First-principles data

compound	space group	theory	result
intermetallic Zr<sub>2</sub>Ag<sub>2</sub>Al	No. 65	r2SCAN meta-GGA	N_4d(E<sub>F</sub>) of Zr in states/(eV·Zr atom) 0.96; N_4d(E<sub>F</sub>) of Ag in states/(eV·Ag atom) 0.046; N_3p(E<sub>F</sub>) of Al in states/(eV·Al atom) 0.13
ZnCoON	No. 129	HSE06 hybrid DFT	theoretical minimum direct band gap 2.41 eV